{"compound": "amorphous In-Ga-Zn oxide (In:Ga:Zn = 4:1:1)", "system": "O atom (bonded to 3 In and 1 Zn; 3.45 Å from the defect) at an O vacancy holding two H (charge +2; as one H on metal and a hydroxyl; the missing O was bonded to 2 In, 1 Ga and 1 Zn; nearest metals In at 1.6 Å, Ga at 2.4 Å, In at 2.5 Å, Zn at 2.8 Å and In at 3.7 Å)", "method": "r2SCAN", "remark": "not checked against measurements; a learned potential made the glass; without the cell's charged background, about 0.2 eV higher per unit of positive charge; with the core hole its sign may differ", "O 1s BE shift (initial state only) vs. mean O BE of the defect-free film [eV]": 0.36, "initial-state contribution to the O 1s binding energy shift, referenced to the same atom with no defect present [eV]": 0.23}
{"compound": "InAs", "system": "Li interstitial defect (Li_{i}), +1 charge state, 1 × 10²⁰ defects per cm³, excluding phonon scattering by free carriers", "method": "r²SCAN + T-matrix and Boltzmann transport", "remark": "this method missed its lab check on dopants that give free carriers; the defect's scattering is probably a little low; the host's gap nearly or wholly closes in this functional", "average rate of phonon scattering by defects at 0.5 THz from bond-stiffness changes alone [ns⁻¹]": 0.022, "average rate of phonon scattering by defects at 1 THz from bond-stiffness changes alone [ns⁻¹]": 0.79, "average rate of phonon scattering by defects at 1.5 THz from bond-stiffness changes alone [ns⁻¹]": 17, "average rate of phonon scattering by defects at 2 THz from bond-stiffness changes alone [ns⁻¹]": 40}
{"compound": "amorphous InGaZnO4 (cooled at 270 K/ps)", "system": "In atom (bonded to 5 O at 2.04 to 2.39 Å), defect-free, quenched sample 2", "method": "r2SCAN", "remark": "such values missed their lab check, which had only other elements; a learned potential made the glass", "¹¹⁵In quadrupole coupling C_Q (eQV_zz/h) [MHz]": 188, "η (EFG)": 0.41}
{"compound": "MgF2 (110) surface", "system": "reaction Mg* + 2 F* + CH4(g) → Mg vacancy + MgF(CH3)(g) + HF(g) at a top Mg atom (originally bonded to 5 F), lateral cell area of 1.58 nm²", "method": "rev-vdW-DF2//r²SCAN+rVV10", "remark": "r2SCAN+rVV10 missed its lab check on which materials etch", "overall reaction energy per removed atom [eV]": 7.38}